crystal, space group, method, enthalpy of formation [eV per atom]
BaAuSn intermetallic, No. 194, r2SCAN, -0.77
Hg2Ga2Se3Te, R3m, LDA, -0.15